First-principles data

* Ag5SbS4 (C2/m): r2SCAN shortest distance from S to its first shell of neighbours 2.480 Å, longest distance from S to its first shell of neighbours 2.897 Å